Calculated properties

## substitutional carbon (C_O) near the interface in an amorphous SiO2-on-InGaZnO4 stack, both layers amorphous, depth in a-InGaZnO4 = 2.5 Å, relative to interface 2
HISS results
remark: one site in one model; shallow levels aren't counted; includes a wider rearrangement of the stack; its depth differs with its charge
stable charge state at the a-InGaZnO4 VBM: 6 e
stable charge state at the CBM of amorphous InGaZnO4: -2 e

## an O vacancy with 2 N in place of 2 O beside it near the interface of amorphous Al2O3 on amorphous InGaZnO4, 5.1 Å into the amorphous Al2O3 from interface 1
HISS results
remark: one site in one model; shallow levels aren't counted; the defect moves or rebonds away from this site; includes a wider rearrangement of the stack; a more oxidized form may be more stable
stable charge state at the a-InGaZnO4 VBM: 6 e